Computed values

We ran G0W0 from r²SCAN on HgGaF5 [C2/c] and found that its theoretical excess of the least direct gap over the band gap by G0W0, before the exciton is 0.11 eV.
When GaGeO3 [P-31m] is calculated with G0W0 from r²SCAN, the theoretical excess of the least direct gap over the band gap by G0W0, before the exciton is 0.07 eV.
We ran G0W0 from r²SCAN on MgAlBO4 [Pnma] and found that its theoretical excess of the least direct gap over the band gap by G0W0, before the exciton is 0.09 eV.